{"compound": "Rb2AgVS4", "space_group": "Fddd", "method": "r²SCAN+rVV10", "S 3p orbital occupancy per atom": 4.8, "occupied S 3p band centre relative to the VBM [eV]": -2.20}
{"compound": "Sr2ZrVO6", "space_group": "P-1", "method": "HSE06 hybrid DFT", "theoretical energy band gap [eV]": 2.37}